{"compound": "orthorhombic lanthanum indate", "system": "Re_In, substituted fraction x = 1/8", "method": "r²SCAN+rVV10", "remark": "doubtful: differences from other cells or methods may come from unequal k-meshes, smearings or other settings", "largest spin moment on one atom [μB]": 1.194}
{"compound": "vanadium cobalt nickel silicide (VCo2NiSi5)", "space_group": "Imm2", "method": "PBEsol", "density of states within about 0.2 eV of the Fermi level [states/eV per atom]": 0.280}
{"compound": "intermetallic Nb4Pt(1 0 0) surface", "space_group": "C2/m", "system": "film thickness 19.9 Å", "method": "PBEsol", "density of states within about 0.2 eV of the Fermi level [states/eV per atom]": 0.972}
{"compound": "alpha-strontium metasilicate", "space_group": "C2/c", "system": "In_Sr (site 2 of 2), substituted fraction x = 1/6", "method": "r²SCAN+D3(BJ)-ATM", "remark": "doubtful: it includes the strain energy of another functional's geometry", "substitution energy [eV]": 5.88}
{"compound": "intermetallic SrY2Ni4Ga2", "space_group": "C2/m", "method": "r2SCAN", "formation energy [eV per atom]": -0.48}
{"compound": "rock-salt lead telluride(1 1 0) surface", "system": "film thickness 13.7 Å", "method": "PBEsol", "electron affinity [eV]": 4.05, "experiment": "PbTe (cubic, Fm-3m): electron affinity = 4.6 eV (298 K)"}
{"compound": "intermetallic Fe5NiAl6", "space_group": "Cmmm", "method": "PBEsol", "magnetic moment [μB per atom]": 0.20}
{"compound": "intermetallic Ti6Ta2Mo(11-20) surface", "space_group": "P-3", "system": "film thickness 15.7 Å", "method": "r2SCAN", "density of states within about 0.2 eV of the Fermi level [states/eV per atom]": 1.081}